Simulation summary

compound  space group  system  method  remark  result
plutonium ditelluride  #129  (100) face, 10.9 Å film  PET-OMat-S (machine-learned potential)  -  E_surf 0.49 J m-2
HgCd4O5  #87  (001) face, 7.1 Å film  r²SCAN  doubtful: the average over energy may be far from the value at the Fermi level itself, and can even change the other way  DOS within ~0.2 eV of E_F 0.224 states/eV per atom